compound & symmetry & case & functional & remark & cell volume per atom [A^3/atom] \\
\hline
intermetallic Fe$_5$Co$_2$Ni$_3$ & P2/m & - & LDA & - & 11 \\
WMoSe$_4$ (tungsten molybdenum selenide) & P$\bar{6}$m2 & -1.2% biaxial strain parallel to (0001) & GFN1-xTB (tight binding) & doubtful: it relaxed to a cell whose proportions differ from the given one's by over 8% & 19 \\
ScPb$_2$SbO$_6$ & Imm2 & -0.8% biaxial strain parallel to (100) & LDA & - & 13 \\
Pb2HfSnO6 & P4/mmm & at 2.5 GPa & MACE-MPA-0 (machine-learned potential) & - & 14 \\